First-principles data

trigonal Ca2PbCl6 (P-31m)
functional: DFT-LDA
ΔEf: -2.16 eV atom⁻¹

hexagonal MnCoP (P-62m), in the unit cell of MnRhP
functional: SevenNet-l3i5 (machine-learned potential)
polycrystalline shear modulus in the Voigt-Reuss-Hill approximation: 57.82 GPa
Young's modulus (Voigt–Reuss–Hill average): 147.4 GPa
C11: 169.9 GPa
C12: 51.05 GPa
C13: 81.26 GPa
C33: 239.2 GPa

orthorhombic Mg2HgZnSeTe3 (Amm2)
functional: GLLB-SC
CBM effective mass: 0.11 m_e

monoclinic Al2Ti2O7 (C2/c), uniaxial strain ε = +1.5% along [001]
functional: r2SCAN meta-GGA
V/N: 12.0 A^3/atom

orthorhombic ScSbSTe2 (Imm2)
functional: SevenNet-l3i5 (machine-learned potential)
V/N: 31.1 A^3/atom

hexagonal NiAl3 (P6_3/mmc)
functional: DFT-LDA
theoretical band gap Eg: 0.00 eV
expt.: NiAl3 (Pnma): band gap = 0 eV (metallic, no gap)

cubic MoMnIrGe (F-43m)
functional: r2SCAN meta-GGA
remark: doubtful
C12: 161.8 GPa
C44: 112.6 GPa
maximum spin magnetic moment on a single atom: 3.264 μB
Voigt-Reuss-Hill Poisson ratio ν_VRH: 0.303
longitudinal acoustic velocity (polycrystalline average): 5.286 km s⁻¹
vt (polycrystal): 2.812 km s⁻¹

CoNi2Sn (P4/mmm)
functional: PET-OMat-S (machine-learned potential)
V/N: 12.9 A^3/atom

rhombohedral WSn3S4Se4 (R3m)
functional: mBEEF
density of states N(E) averaged over approximately EF ± 0.4 eV: 0.404 states/eV per atom

monoclinic TiVCr2N4 (Pm)
functional: r2SCAN meta-GGA
ΔEf: -1.17 eV atom⁻¹

Zr3S3Se2Te (P3m1)
functional: MACE-MPA-0 (machine-learned potential)
remark: doubtful: it includes the strain energy of another functional's geometry
ΔEf: -1.35 eV atom⁻¹

tetragonal SrCaSn2O6 (P4/mmm)
functional: HSE06 hybrid DFT
theoretical Eg^dir: 3.436 eV

C7H9N (C2/c), at 1.5 GPa
functional: HSE06+D3
minimum optical phonon frequency ω_min at the Γ point (imaginary modes negative): 56.18 cm⁻¹

tetragonal Fe5Pb (P4/mmm), FM
functional: r2SCAN meta-GGA
net magnetic moment μ: 2.30 Bohr magnetons per atom

HfPt2Se5Te (P3m1), -1.5% biaxial strain in the (0001) plane
functional: HSE06 hybrid DFT
remark: doubtful: the average over energy may be far from the value at the Fermi level itself, and can even change the other way
density of states N(E) averaged over approximately EF ± 0.2 eV: 0.073 states/eV per atom

orthorhombic Sc2MnCuGe4 (Amm2)
functional: SevenNet-l3i5 (machine-learned potential)
bulk modulus B: 89 GPa

IrAg2Ni (I4/mmm)
functional: OFR2
average vF: 2.141 10⁵ m/s
spin polarisation in the vicinity of the Fermi level: -61.16 %
maximum spin magnetic moment on a single atom: 0.571 μB

rhombohedral HfSn3S7Se (R3m), -1.6% equibiaxial strain in (0001)
functional: MACE-MPA-0 (machine-learned potential)
V/N: 23.9 A^3/atom

orthorhombic MnFe2Al3 (Cmmm), under 8 GPa pressure
functional: MACE-MPA-0 (machine-learned potential)
V/N: 11.5 A^3/atom

tetragonal TlCuSe (P4/nmm)
functional: rev-vdW-DF2
remark: without LO-TO splitting
ω_max(Γ): 157 cm⁻¹

hexagonal Ti6RuTeSe (P-62c)
functional: r2SCAN meta-GGA
ΔEf: -0.58 eV atom⁻¹

hexagonal Hf2FeN (P6_3/mmc), in the unit cell of Hf2GaN
functional: r2SCAN meta-GGA
mean NN distance: 2.422 Å
mean distance between the iron site and the 12 closest atoms: 3.000 Å

AgHgSI (Pmma)
functional: DFT-LDA
CBM effective mass: 0.23 m_e

monoclinic Cd2Al3GaS8 (C2)
functional: DFT-LDA
theoretical band gap Eg: 2.60 eV